DFT results

Al2O3: α-Al2O3 with 1 C and 1 H added, and 1 Al and 2 O removed, in charge state +2, structure 6e2123
functional: PBEsol
energy relative to the starting structure: -1.40 eV